First-principles data

Compound, Space group, Case, Functional, Remark, Result
amorphous InGaZnO₄ generated with a cooling rate of 270 K/ps, -, "O atom (bonded to 1 In and 2 Ga; 3.65 Å from the defect) at interstitial H (charge -1; as H on metal; nearest metals In at 1.8 Å, In at 1.9 Å, In at 2.6 Å, Zn at 3.2 Å and In at 3.6 Å)", r²SCAN, such values missed their lab check; a learned potential made the glass; usually not the lowest form at this charge, C_Q(¹⁷O) 5.37 MHz; electric-field-gradient (EFG) asymmetry η 0.60
O loss from CH₃NC(CH₃)(O)NCH₃* to give Me-amd* + O* on the Ru(101̄1) facet, -, "Me-amd: N,N'-dimethylacetamidinate", optB88-vdW//rev-vdW-DF2, the same calculation in rev-vdW-DF2 missed its lab check, activation barrier relative to the adsorbed reactant 0.41 eV
α-quartz SiO2, P3221, "Ir on Si's site, charge -3, spin 1, about C1 symmetry, nucleus: O with 2 Si at 1.61 Å, 3.37 Å from the atom with the most spin", PBEsol on HSE06 geometries, the ground state is unsure, a_iso(¹⁷O) -5.58 MHz; uniaxial hyperfine constant b of the oxygen-17 nucleus (A∥ = a + 2b) -0.77 MHz; e²qQ/h for ¹⁷O -5.47 MHz; ∫(ρ↑ − ρ↓) dV over the atom's Voronoi cell 0.024 electrons
"slab model of the cubic HfO₂ (111) surface (Fm-3m, free-standing, 8 cation layers)", -, "pristine surface, fixed symmetry", r²SCAN on r²SCAN+rVV10 geometries, not checked against measurements, bulk energy of the parent phase with respect to monoclinic P21/c bulk 233.2 meV per cation